Formula	Space group	System	Theory	Remark	Result
interstitially incorporated Bi in amorphous Ni60Nb40	-	optimized from starting points in the largest free-volume pockets, avg. over sites	r2SCAN	a learned potential made the glass	Bader charge of Bi (at rest) -0.27 e; Bader volume of Bi (at rest) 20.9 Å³; magnetic moment of Bi (at rest) 0 μB; distance from Bi to its nearest atom (at rest) 2.52 Å
NiAl	Pm-3m	Bi on Al's site	r2SCAN	-	Bader charge of Bi -0.21 e; magnetic moment of Bi 0 μB; relaxation volume 12.7 Å³; shortest Bi-Ni distance 2.60 Å; shortest Bi-Al distance 2.95 Å
RuAl	Pm-3m	Bi migration by the vacancy mechanism, on Al's site, paired with a vacancy of Al	r2SCAN	a structure wasn't relaxed in its final electronic state; in the lowest pair an atom of Ru has filled the Al vacancy and left its own site empty	Bader charge of Bi (in the lowest state) 0.24 e; magnetic moment of Bi (in the lowest state) 0 μB; relaxation volume (in the lowest state) 8.3 Å³; shortest Bi-Ru distance (in the lowest state) 2.62 Å; shortest Bi-Al distance (in the lowest state) 2.99 Å